- CH3Cl [Cmc21]: r2SCAN+rVV10 shifted to the HSE06 gap direct optical absorption onset E$_{onset}$ at 1 μm⁻¹ 7.28 eV, calculated energy difference ΔE (absorption onset minus band gap) 0.13 eV, direct optical absorption onset E$_{onset}$ at 10 μm⁻¹ 7.72 eV, absorption coefficient at 589 nm from direct transitions 0.00 per μm, ideal solar cell efficiency for a 0.5 μm thick absorber with direct absorption only 0.0 %
- KLiPb2Br6 [R3]: r2SCAN+rVV10 shifted to the HSE06 gap direct optical absorption onset E$_{onset}$ at 1 μm⁻¹ 3.74 eV, calculated energy difference ΔE (absorption onset minus band gap) 0.11 eV, direct optical absorption onset E$_{onset}$ at 10 μm⁻¹ 4.04 eV, absorption coefficient at 589 nm from direct transitions 0.00 per μm, ideal solar cell efficiency for a 0.5 μm thick absorber with direct absorption only 0.4 %
- K$_{2}$RaF$_{4}$ [I4$_{1}$/amd]: r2SCAN shifted to the HSE06 gap direct optical absorption onset E$_{onset}$ at 1 μm⁻¹ 7.69 eV, calculated energy difference ΔE (absorption onset minus band gap) 0.13 eV, direct optical absorption onset E$_{onset}$ at 10 μm⁻¹ 8.88 eV, absorption coefficient at 589 nm from direct transitions 0.00 per μm, ideal solar cell efficiency for a 0.5 μm thick absorber with direct absorption only 0.0 %
- PrGdAg$_{2}$O$_{4}$ [P$\bar{3}$m1]: r2SCAN shifted to the HSE06 gap (remark: 4f levels left out) direct optical absorption onset E$_{onset}$ at 1 μm⁻¹ 4.39 eV, calculated energy difference ΔE (absorption onset minus band gap) 0.50 eV, direct optical absorption onset E$_{onset}$ at 10 μm⁻¹ 4.46 eV, absorption coefficient at 589 nm from direct transitions 0.00 per μm, ideal solar cell efficiency for a 0.5 μm thick absorber with direct absorption only 0.0 %
- Pr$_{2}$Ge$_{2}$O$_{7}$ [P1]: r2SCAN shifted to the HSE06 gap (remark: 4f levels left out) direct optical absorption onset E$_{onset}$ at 1 μm⁻¹ 5.72 eV, calculated energy difference ΔE (absorption onset minus band gap) 0.19 eV, direct optical absorption onset E$_{onset}$ at 10 μm⁻¹ 6.57 eV, absorption coefficient at 589 nm from direct transitions 0.00 per μm, ideal solar cell efficiency for a 0.5 μm thick absorber with direct absorption only 0.0 %
- Rb3YbF6 [P21/c]: r2SCAN shifted to the HSE06 gap direct optical absorption onset E$_{onset}$ at 1 μm⁻¹ 8.98 eV, calculated energy difference ΔE (absorption onset minus band gap) 2.19 eV, direct optical absorption onset E$_{onset}$ at 10 μm⁻¹ 10.26 eV, absorption coefficient at 589 nm from direct transitions 0.00 per μm, ideal solar cell efficiency for a 0.5 μm thick absorber with direct absorption only 0.0 %
- PaCmO4 [R-3m]: r2SCAN shifted to the HSE06 gap direct optical absorption onset E$_{onset}$ at 1 μm⁻¹ 4.01 eV, calculated energy difference ΔE (absorption onset minus band gap) 0.05 eV, direct optical absorption onset E$_{onset}$ at 10 μm⁻¹ 4.94 eV, absorption coefficient at 589 nm from direct transitions 0.00 per μm, ideal solar cell efficiency for a 0.5 μm thick absorber with direct absorption only 0.0 %
- scheelite-type SrCrO$_{4}$: r2SCAN shifted to the HSE06 gap direct optical absorption onset E$_{onset}$ at 1 μm⁻¹ 3.99 eV, calculated energy difference ΔE (absorption onset minus band gap) 0.14 eV, direct optical absorption onset E$_{onset}$ at 10 μm⁻¹ 4.20 eV, absorption coefficient at 589 nm from direct transitions 0.00 per μm, ideal solar cell efficiency for a 0.5 μm thick absorber with direct absorption only 0.0 %
- TaOBr$_{2}$Cl [C2/m]: r2SCAN+rVV10 shifted to the HSE06 gap direct optical absorption onset E$_{onset}$ at 1 μm⁻¹ 3.49 eV, calculated energy difference ΔE (absorption onset minus band gap) 0.04 eV, direct optical absorption onset E$_{onset}$ at 10 μm⁻¹ 3.86 eV, absorption coefficient at 589 nm from direct transitions 0.00 per μm, ideal solar cell efficiency for a 0.5 μm thick absorber with direct absorption only 1.3 %
- Fr$_{4}$AuCl$_{3}$ [Cmmm]: r2SCAN+rVV10 shifted to the HSE06 gap direct optical absorption onset E$_{onset}$ at 1 μm⁻¹ 3.91 eV, calculated energy difference ΔE (absorption onset minus band gap) 0.28 eV, direct optical absorption onset E$_{onset}$ at 10 μm⁻¹ 4.01 eV, absorption coefficient at 589 nm from direct transitions 0.00 per μm, ideal solar cell efficiency for a 0.5 μm thick absorber with direct absorption only 0.1 %
- Fr3LuF6 [I4/m]: r2SCAN shifted to the HSE06 gap direct optical absorption onset E$_{onset}$ at 1 μm⁻¹ 7.67 eV, calculated energy difference ΔE (absorption onset minus band gap) 0.43 eV, direct optical absorption onset E$_{onset}$ at 10 μm⁻¹ 9.57 eV, absorption coefficient at 589 nm from direct transitions 0.00 per μm, ideal solar cell efficiency for a 0.5 μm thick absorber with direct absorption only 0.0 %
- K$_{4}$MgH$_{6}$ [P4/mnc]: r2SCAN shifted to the HSE06 gap direct optical absorption onset E$_{onset}$ at 1 μm⁻¹ 4.08 eV, calculated energy difference ΔE (absorption onset minus band gap) 0.68 eV, direct optical absorption onset E$_{onset}$ at 10 μm⁻¹ 4.84 eV, absorption coefficient at 589 nm from direct transitions 0.00 per μm, ideal solar cell efficiency for a 0.5 μm thick absorber with direct absorption only 0.1 %
- K3NaMo2O8 [C2/c]: r2SCAN shifted to the HSE06 gap direct optical absorption onset E$_{onset}$ at 1 μm⁻¹ 6.06 eV, calculated energy difference ΔE (absorption onset minus band gap) 0.08 eV, direct optical absorption onset E$_{onset}$ at 10 μm⁻¹ 6.15 eV, absorption coefficient at 589 nm from direct transitions 0.00 per μm, ideal solar cell efficiency for a 0.5 μm thick absorber with direct absorption only 0.0 %
- Hg$_{3}$Nb$_{2}$(SO$_{4}$)F$_{10}$ [Fdd2]: r2SCAN+rVV10 shifted to the HSE06 gap direct optical absorption onset E$_{onset}$ at 1 μm⁻¹ 3.29 eV, calculated energy difference ΔE (absorption onset minus band gap) 0.02 eV, direct optical absorption onset E$_{onset}$ at 10 μm⁻¹ 3.34 eV, absorption coefficient at 589 nm from direct transitions 0.00 per μm, ideal solar cell efficiency for a 0.5 μm thick absorber with direct absorption only 2.3 %
- CaUTaO$_{6}$ [P$\bar{3}$1c]: r2SCAN+U shifted to the HSE06 gap direct optical absorption onset E$_{onset}$ at 1 μm⁻¹ 5.10 eV, calculated energy difference ΔE (absorption onset minus band gap) 1.49 eV, direct optical absorption onset E$_{onset}$ at 10 μm⁻¹ 5.34 eV, absorption coefficient at 589 nm from direct transitions 0.00 per μm, ideal solar cell efficiency for a 0.5 μm thick absorber with direct absorption only 0.2 %
- MnN$_{2}$O$_{2}$ [P2$_{1}$/m]: r2SCAN+rVV10 shifted to the HSE06 gap direct optical absorption onset E$_{onset}$ at 1 μm⁻¹ 4.00 eV, calculated energy difference ΔE (absorption onset minus band gap) 0.10 eV, direct optical absorption onset E$_{onset}$ at 10 μm⁻¹ 4.29 eV, absorption coefficient at 589 nm from direct transitions 0.00 per μm, ideal solar cell efficiency for a 0.5 μm thick absorber with direct absorption only 0.0 %
- Ba2ZnF6 [Cmce]: r2SCAN shifted to the HSE06 gap direct optical absorption onset E$_{onset}$ at 1 μm⁻¹ 8.37 eV, calculated energy difference ΔE (absorption onset minus band gap) 0.95 eV, direct optical absorption onset E$_{onset}$ at 10 μm⁻¹ 8.80 eV, absorption coefficient at 589 nm from direct transitions 0.00 per μm, ideal solar cell efficiency for a 0.5 μm thick absorber with direct absorption only 0.0 %
- CaTiTeO6 [P-31c]: r2SCAN shifted to the HSE06 gap direct optical absorption onset E$_{onset}$ at 1 μm⁻¹ 4.78 eV, calculated energy difference ΔE (absorption onset minus band gap) 0.37 eV, direct optical absorption onset E$_{onset}$ at 10 μm⁻¹ 5.00 eV, absorption coefficient at 589 nm from direct transitions 0.00 per μm, ideal solar cell efficiency for a 0.5 μm thick absorber with direct absorption only 0.0 %
- melilite-type Ba$_{2}$MnSi$_{2}$O$_{7}$: r2SCAN+U shifted to the HSE06 gap direct optical absorption onset E$_{onset}$ at 1 μm⁻¹ 5.86 eV, calculated energy difference ΔE (absorption onset minus band gap) 1.45 eV, direct optical absorption onset E$_{onset}$ at 10 μm⁻¹ 6.97 eV, absorption coefficient at 589 nm from direct transitions 0.00 per μm, ideal solar cell efficiency for a 0.5 μm thick absorber with direct absorption only 0.0 %
- C$_{8}$H$_{8}$Br$_{2}$CoN$_{4}$ [I4$_{1}$22]: r2SCAN+rVV10 shifted to the HSE06 gap direct optical absorption onset E$_{onset}$ at 1 μm⁻¹ 3.73 eV, calculated energy difference ΔE (absorption onset minus band gap) 0.13 eV, direct optical absorption onset E$_{onset}$ at 10 μm⁻¹ 4.64 eV, absorption coefficient at 589 nm from direct transitions 0.00 per μm, ideal solar cell efficiency for a 0.5 μm thick absorber with direct absorption only 0.3 %
- CuAuF$_{5}$ [C2/c]: r2SCAN+rVV10 shifted to the HSE06 gap direct optical absorption onset E$_{onset}$ at 1 μm⁻¹ 3.98 eV, calculated energy difference ΔE (absorption onset minus band gap) 0.06 eV, direct optical absorption onset E$_{onset}$ at 10 μm⁻¹ 4.06 eV, absorption coefficient at 589 nm from direct transitions 0.00 per μm, ideal solar cell efficiency for a 0.5 μm thick absorber with direct absorption only 0.0 %
- C$_{4}$H$_{10}$INO [P2$_{1}$/c]: r2SCAN+rVV10 shifted to the HSE06 gap direct optical absorption onset E$_{onset}$ at 1 μm⁻¹ 5.66 eV, calculated energy difference ΔE (absorption onset minus band gap) 0.05 eV, direct optical absorption onset E$_{onset}$ at 10 μm⁻¹ 6.02 eV, absorption coefficient at 589 nm from direct transitions 0.00 per μm, ideal solar cell efficiency for a 0.5 μm thick absorber with direct absorption only 0.0 %
- Na2TeCl6 [R-3]: r2SCAN+rVV10 shifted to the HSE06 gap direct optical absorption onset E$_{onset}$ at 1 μm⁻¹ 3.86 eV, calculated energy difference ΔE (absorption onset minus band gap) 0.01 eV, direct optical absorption onset E$_{onset}$ at 10 μm⁻¹ 3.93 eV, absorption coefficient at 589 nm from direct transitions 0.00 per μm, ideal solar cell efficiency for a 0.5 μm thick absorber with direct absorption only 0.1 %
- Sr$_{2}$OSe [P4/nmm]: r2SCAN+rVV10 shifted to the HSE06 gap direct optical absorption onset E$_{onset}$ at 1 μm⁻¹ 3.80 eV, calculated energy difference ΔE (absorption onset minus band gap) 0.38 eV, direct optical absorption onset E$_{onset}$ at 10 μm⁻¹ 4.26 eV, absorption coefficient at 589 nm from direct transitions 0.00 per μm, ideal solar cell efficiency for a 0.5 μm thick absorber with direct absorption only 0.3 %
- C$_{10}$H$_{16}$O$_{4}$S$_{2}$ [P$\bar{1}$]: r2SCAN+rVV10 shifted to the HSE06 gap direct optical absorption onset E$_{onset}$ at 1 μm⁻¹ 4.88 eV, calculated energy difference ΔE (absorption onset minus band gap) 0.13 eV, direct optical absorption onset E$_{onset}$ at 10 μm⁻¹ 5.31 eV, absorption coefficient at 589 nm from direct transitions 0.00 per μm, ideal solar cell efficiency for a 0.5 μm thick absorber with direct absorption only 0.0 %
- C$_{4}$H$_{12}$Cl$_{2}$FeO$_{4}$ [P2$_{1}$/c]: r2SCAN+rVV10 shifted to the HSE06 gap direct optical absorption onset E$_{onset}$ at 1 μm⁻¹ 5.87 eV, calculated energy difference ΔE (absorption onset minus band gap) 1.77 eV, direct optical absorption onset E$_{onset}$ at 10 μm⁻¹ 6.85 eV, absorption coefficient at 589 nm from direct transitions 0.00 per μm, ideal solar cell efficiency for a 0.5 μm thick absorber with direct absorption only 0.0 %
- KLiThS$_{3}$ [Cmcm]: r2SCAN+rVV10 shifted to the HSE06 gap direct optical absorption onset E$_{onset}$ at 1 μm⁻¹ 4.04 eV, calculated energy difference ΔE (absorption onset minus band gap) 0.32 eV, direct optical absorption onset E$_{onset}$ at 10 μm⁻¹ 4.22 eV, absorption coefficient at 589 nm from direct transitions 0.00 per μm, ideal solar cell efficiency for a 0.5 μm thick absorber with direct absorption only 0.0 %
- Y(NO$_{3}$)$_{3}$ [P2$_{1}$/c]: r2SCAN+rVV10 shifted to the HSE06 gap direct optical absorption onset E$_{onset}$ at 1 μm⁻¹ 5.55 eV, calculated energy difference ΔE (absorption onset minus band gap) 0.18 eV, direct optical absorption onset E$_{onset}$ at 10 μm⁻¹ 5.96 eV, absorption coefficient at 589 nm from direct transitions 0.00 per μm, ideal solar cell efficiency for a 0.5 μm thick absorber with direct absorption only 0.0 %
- CsTl$_{2}$AcBr$_{6}$ [R3]: r2SCAN+rVV10 shifted to the HSE06 gap direct optical absorption onset E$_{onset}$ at 1 μm⁻¹ 4.87 eV, calculated energy difference ΔE (absorption onset minus band gap) 0.26 eV, direct optical absorption onset E$_{onset}$ at 10 μm⁻¹ 4.88 eV, absorption coefficient at 589 nm from direct transitions 0.00 per μm, ideal solar cell efficiency for a 0.5 μm thick absorber with direct absorption only 0.0 %
- TlW$_{2}$MoO$_{8}$ [P$\bar{3}$m1]: r2SCAN+U shifted to the HSE06 gap direct optical absorption onset E$_{onset}$ at 1 μm⁻¹ 2.98 eV, calculated energy difference ΔE (absorption onset minus band gap) 0.28 eV, direct optical absorption onset E$_{onset}$ at 10 μm⁻¹ 3.22 eV, absorption coefficient at 589 nm from direct transitions 0.00 per μm, ideal solar cell efficiency for a 0.5 μm thick absorber with direct absorption only 4.3 %
- CCl$_{3}$F [Pbca]: r2SCAN+rVV10 shifted to the HSE06 gap direct optical absorption onset E$_{onset}$ at 1 μm⁻¹ 6.58 eV, calculated energy difference ΔE (absorption onset minus band gap) 0.26 eV, direct optical absorption onset E$_{onset}$ at 10 μm⁻¹ 7.02 eV, absorption coefficient at 589 nm from direct transitions 0.00 per μm, ideal solar cell efficiency for a 0.5 μm thick absorber with direct absorption only 0.0 %
- Rb$_{2}$WO$_{2}$F$_{4}$ [C2/m]: r2SCAN shifted to the HSE06 gap direct optical absorption onset E$_{onset}$ at 1 μm⁻¹ 4.28 eV, calculated energy difference ΔE (absorption onset minus band gap) 0.09 eV, direct optical absorption onset E$_{onset}$ at 10 μm⁻¹ 6.23 eV, absorption coefficient at 589 nm from direct transitions 0.00 per μm, ideal solar cell efficiency for a 0.5 μm thick absorber with direct absorption only 0.0 %